First-principles data

Q: What does LDA give for NbO2 in I41/amd, #141 (+3% biaxial strain parallel to (001))?
A: The calculated electronic band gap is 0.00 eV.
Experiment gives unstrained NbO2 (I41/a) a band gap of 0.88 eV.

Task: estimate the PBEsol result for rocksalt GaN (+1.5% biaxial strain parallel to (110)).
Answer: calculated electronic band gap 0.31 eV
In experiments on unstrained GaN (adamantine), the band gap is 3.4 eV (300 K).

Task: estimate the LDA result for Ni4PtRu2Mn in P4/mmm, #123 (in the unit cell of MnCo2PtNi4).
Answer: calculated electronic band gap 0.00 eV

Q: What does LDA give for LiH2I in P21/m, #11 (+0.75% biaxial strain parallel to (001))?
A: The calculated electronic band gap is 4.57 eV.

Task: estimate the HSE06 result for MoZnO3 in R-3, #148.
Answer: calculated electronic band gap 0.00 eV

Task: estimate the LDA result for AlCsS2 in C2/c, #15.
Answer: calculated electronic band gap 3.51 eV

Task: estimate the B3PW91 result for hexagonal La2O2S in P-3m1 (+1.5% biaxial strain in the (0001) plane).
Answer: calculated electronic band gap 4.53 eV

Task: estimate the OFR2 result for Sr2PtCoSi2 in P-4m2 (-1.6% biaxial strain in the (001) plane).
Answer: calculated electronic band gap 0.00 eV

Q: What does GW (G₀W₀@HSE06) give for 2H-YCuO2 in P63/mmc (+1.2% biaxial strain in the (10-10) plane)?
A: The calculated electronic band gap is 4.25 eV.
Experimentally, unstrained YCuO2 (phase not stated) has an optical gap of 3.5 eV.

Task: estimate the r²SCAN result for Al2Pd4Mg3 in P-3m1, #164.
Answer: calculated electronic band gap 0.00 eV

Q: What does rSCAN give for RhNb2Ta3 in P4/mmm, #123?
A: The calculated electronic band gap is 0.00 eV.

Task: estimate the HSE06 result for Lu4AgLi3Se8 in P-3m1, #164.
Answer: calculated electronic band gap 2.22 eV

Q: What does HSE06 give for MnBeSe2 in P-4m2 (spins parallel)?
A: The calculated electronic band gap is 1.85 eV.

Q: What does r²SCAN give for Al6Cu2MoNb3 in P3m1, #156 (shear strain of +1.5% between the [11-20] and [0001] directions)?
A: The calculated electronic band gap is 0.00 eV.

Task: estimate the HSE06 result for Ru4Ag3InCo2 in Amm2, #38 (in the unit cell of Co2InAg3Cu4).
Answer: calculated electronic band gap 0.00 eV

Task: estimate the HSE06+D3(BJ) result for Ga2NP in Pmma (remark: doubtful: the cells may differ in a second way, such as a distortion that only some of them made, so their differences needn't come from the stated change).
Answer: calculated electronic band gap 0.38 eV

Q: What does HISS give for Sc3Rh2Pt in P4/mmm (-1% biaxial strain in the (001) plane)?
A: The calculated electronic band gap is 0.00 eV.

Task: estimate the HSE06 result for AgNaZnSiTe4 in I-4 (on the lattice of AgCuZnSiTe4).
Answer: calculated electronic band gap 1.41 eV

Task: estimate the MS2 result for AgHfSi2 in P4/nmm, #129.
Answer: calculated electronic band gap 0.00 eV

Q: What does HSE06 give for CoGe2 in P42/mnm, #136 (+1% biaxial strain parallel to (001))?
A: The calculated electronic band gap is 0.00 eV.
Measurements on unstrained CoGe2 (phase not stated) find a band gap of 0 eV (metallic, no gap).

Q: What does PBEsol give for Nb3Cr3Ge2 in R32 (on the lattice of V3Cr3Ge2)?
A: The calculated electronic band gap is 0.00 eV.

Q: What does HSE06 give for NbP2 in C2/m?
A: The calculated electronic band gap is 0.00 eV.

Q: What does HSE06 give for FeCuS3 in R-3?
A: The calculated electronic band gap is 0.00 eV.

Q: What does LDA give for C6H6In2F2O4 in P-1, #2 (at a pressure of 2 GPa)?
A: The calculated electronic band gap is 3.07 eV.